| crystal | symmetry | functional | net magnetic moment μ [Bohr magnetons per atom] |
|---|---|---|---|
| La2RuAlO6 | No. 123 | TPSS | 0.00 |